Calculated properties

r2SCAN predicts that Al2Fe2Si3 in Pc has a formation energy of -0.14 eV per atom. r2SCAN gives Ni2TaSi in Pnma a formation energy of -0.53 eV per atom. r²SCAN+rVV10 gives PdGeSb2S6 in C2 a formation energy of -0.26 eV per atom. r2SCAN gives AlNbZr in Pmm2 a formation energy of -0.37 eV per atom. r2SCAN gives ScMnMg3N4 in P21/c a formation energy of -1.07 eV per atom. r2SCAN gives K3FeO2 in P41212 a formation energy of -1.24 eV per atom. r²SCAN+rVV10 gives MoGa2Se6 in P1 a formation energy of -0.58 eV per atom. r2SCAN predicts that RhMn6Si in Fm-3m has a formation energy of -0.20 eV per atom. r2SCAN gives Zn2CuRh in Fm-3m a formation energy of -0.31 eV per atom. r2SCAN gives CdNaP in P4/nmm a formation energy of -0.42 eV per atom. r2SCAN predicts that CuSrO2 in P6/mmm has a formation energy of -1.62 eV per atom. r²SCAN+U gives Fe3O4 in C2/m a formation energy of -1.61 eV per atom. Experimentally, Fe3O4 (α, Fd-3m) has a formation enthalpy of -267.9 kcal/mol (298 K).